{"formula": "Mg₅CdLa₈Ge₂", "sg": "I4/mmm, tetragonal", "xc": "DFT-r2SCAN", "density of states N(E) averaged over approximately EF ± 0.4 eV [states/eV per atom]": 0.887, "mixing energy relative to Mg₃La₄Ge and Cd₃La₄Ge in the P4/mmm structure [meV atom⁻¹]": 0.454}
{"formula": "TaSn₃S₄Se₄", "sg": "P2/m, monoclinic", "case": "neutral point defect V_S (next to 3 Sn), 24-atom cell", "xc": "HISS", "density of states N(E) averaged over approximately EF ± 0.4 eV [states/eV per atom]": 0.213}